Computed values

Task: estimate the HSE06 (partly with r²SCAN force constants) + T-matrix and Boltzmann transport result for Ni incorporated on the Ga sublattice in ZB AsGa (charge state 0, 3 unpaired spins, defect concentration 1e20 cm⁻³) (remark: the same calculation in r2SCAN missed its lab check; leaves out scattering by the defect's spin or reorientation; from a small supercell, whose images affect the defect strongly).
Answer: average phonon-defect scattering rate at 0.5 THz due to force-constant changes only 0.043 ns⁻¹, average phonon-defect scattering rate at 1 THz due to force-constant changes only 1.7 ns⁻¹, average phonon-defect scattering rate at 1.5 THz due to force-constant changes only 19 ns⁻¹, average phonon-defect scattering rate at 2 THz due to force-constant changes only 25 ns⁻¹, average phonon-defect scattering rate at 3 THz due to force-constant changes only 38 ns⁻¹ and average phonon-defect scattering rate at 4 THz due to force-constant changes only 9.3 ns⁻¹